{"formula": "a-In-Ga-Zn-O (In:Ga:Zn = 2:3:1) containing an H_i defect", "case": "sample #5, 174 atoms", "xc": "DD-PBE0", "remark": "a learned potential made the glass; not checked against measurements", "level depth EC − ε(+1/-1) with each charge at its own most stable site (charge -1 limited to the hydride form) [eV]": -0.45, "thermodynamic (+1/-1) level measured downwards from the conduction band minimum, with the site optimized separately for each charge state [eV]": -0.30}
{"formula": "alpha-quartz SiO2", "sg": "P3221", "case": "Al on Si's site next to Al on Si's site, charge -1, spin 1/2, about C1 symmetry, nucleus: Al with 4 O at 1.70 to 1.82 Å, part of the defect, 1.82 Å from the atom with the most spin", "xc": "r2SCAN on HSE06 geometries", "remark": "the isotropic part lacks core polarization", "²⁷Al isotropic hyperfine coupling constant [MHz]": -26.0, "b(²⁷Al) = (A∥ − A_iso)/2 [MHz]": 0.95}
{"formula": "anatase (titanium dioxide)", "case": "substitutional lithium on the titanium site", "xc": "r2SCAN", "remark": "the spin is unsure", "number of unpaired electrons per defect of charge +2": 3, "number of unpaired electrons per defect of charge +1": 2, "number of unpaired electrons per defect of charge 0": 1, "number of unpaired electrons per defect of charge -1": 0.0, "number of unpaired electrons per defect of charge -3": 0.0}
{"formula": "polar o-ZrO₂ with 6.25% of the cations replaced by Sc and 1.56% of the O sites left vacant as compensation", "case": "Zr₃₀Sc₂O₆₃ SQS supercell, one configuration, matched to the polar phase's (111) plane at +3% biaxial strain, own lowest-energy orientation", "xc": "r2SCAN+rVV10", "remark": "not checked against measurements; the polar phase is strongly distorted; the best-oriented polar phase is strongly distorted", "ΔE vs. polar Pca21 film [meV per formula unit]": 0.0}
{"formula": "titanium trialuminide", "sg": "No. 139", "case": "substitutional tantalum on the aluminum site, energetically preferred inequivalent site, rich-limit μ set by the bulk elements or by vacancies forming spontaneously, secondary compounds excluded", "xc": "PBEsol on r2SCAN geometries", "remark": "not checked against measurements", "E_sol(Ta), Ti-rich, μ_Ta = E_bulk(Ta) [eV]": 0.19, "E_sol(Ta), Al-rich, μ_Ta = E_bulk(Ta) [eV]": 0.72}
{"formula": "gas-phase reaction ZnH(iPr) → Zn + C3H8", "xc": "PBE0-D3(BJ)", "remark": "not checked against measurements", "reaction enthalpy change, ΔH_rxn (298 K) [kJ mol⁻¹]": -54.3, "ΔS(298 K, 1 bar) for the reaction [J/(mol K)]": 102}
{"formula": "O at the Σ5 (310)[001] symmetric tilt grain boundary in bcc Mo", "case": "one solute atom per 0.78 nm²", "xc": "r2SCAN", "remark": "not checked against measurements", "segregation energy of the interstitial solute to the free surface, referenced to an interstitial site in bulk Mo, most favourable site on either fracture surface (negative favours segregation) [eV]": -4.32}
{"formula": "V_O in amorphous In-Ga-Zn-O (In:Ga:Zn = 2:1:1 at. ratio)", "xc": "HISS", "remark": "a learned potential made the glass; not checked against measurements", "σ_sites of the minimum single-hop vacancy hopping barrier, q = +2 [eV]": 0.29}
{"formula": "transformation of Zr(OH)₃(OZr(OH)₃) into Zr(OH)₃(OS(O)₂(OH)) by aqueous H₂SO₄ with release of Zr(OH)₄", "case": "undissociated solutes at 1 mol L⁻¹ in pure water, no explicit solvent molecules", "xc": "LC-ωPBE-D3(BJ)/SMD//B3LYP-D4", "remark": "checked against only a few measurements", "free energy of reaction ΔGr (T = 25 °C) [kJ mol⁻¹]": -38.9}
{"formula": "bare NiAl(110)", "case": "Al atom (bonded to 2 C, and to 2 Ni of the surface) of intact adsorbed AlHMe2, coverage 1.08 per nm²", "xc": "r2SCAN+rVV10", "remark": "partly dissociated, with a bond stretched by over 18%", "aluminum–carbon bond length [angstrom]": 1.98, "shortest adsorbate–surface Al–Ni distance [angstrom]": 2.52, "longest adsorbate–surface Al–Ni bond [angstrom]": 2.55, "height z (z = 0 at the top heavy atom of the adsorbate-free surface) [angstrom]": 2.0}
{"formula": "hexagonal gallium nitride", "case": "aluminum-nitrogen pair (Al_Ga–Nᵢ), charge 0, spin 1/2, about C1 symmetry, nucleus: Ga with 4 N at 1.91 to 1.95 Å, 2.49 Å from the atom with the most spin", "xc": "HSE06", "remark": "the isotropic part lacks core polarization", "⁶⁹Ga principal hyperfine coupling constant (smallest in magnitude) [MHz]": 149, "gallium-69 hyperfine parameter along the principal axis of second-strongest coupling [MHz]": 152, "gallium-69 hyperfine parameter along the principal axis of strongest coupling [MHz]": 210}
{"formula": "the gas-phase reaction SiH3OH → SiHOH + H2", "xc": "r2SCAN+rVV10//PBE0-D3(BJ)", "remark": "the same calculation in ωB97M-V missed its lab check on main-group barriers", "one-step enthalpy of activation, 298 K [kJ mol⁻¹]": 250.4}